| Crystal | Symmetry | Theory | Energy of mixing from CdSe and MgSe in the F-43m structure [meV/atom] |
|---|---|---|---|
| ordered Mg₀.₂₅Cd₀.₇₅Se | P4̄3m | PET-MAD-S 1.6 (machine-learned potential) | 2.108 |
| ordered Mg₀.₇₅Cd₀.₂₅Se | P4̄3m | PET-MAD-S 1.6 (machine-learned potential) | 0.517 |